First-principles data

formula  space group  case  functional  remark  result
C  Fd-3m  interstitial Co, in the lowest form on its migration path  r2SCAN  a rival form or path lies close; this method missed its lab check  relaxation volume for q = +1, EF at the VBM 14.7 Å^3; Ω_rel for q = +1 with EF at the conduction-band minimum 15.5 Å^3
dissociation step *SiH₂OH → *SiH₂ + *OH on the (101̄5) facet of Ru  -  -  harmonic transition-state theory on RPBE//rev-vdW-DF2  a bond is so stretched that an adsorbate may be little more than its pieces; the barrier may be far too high, as the path may not begin at the reactant's lowest pose  log10 k_fwd (s⁻¹) at 200 °C 1.4; log10 k_fwd (s⁻¹) at 300 °C 3.3; log10 k_fwd (s⁻¹) at 400 °C 4.7